First-principles data

r2SCAN+rVV10 predicts that Zr2SSe2Te (space group P3m1) (on the lattice of Ge2SSe2Te) (remark: without LO-TO splitting) has a highest Γ-point phonon frequency of 351 cm⁻¹.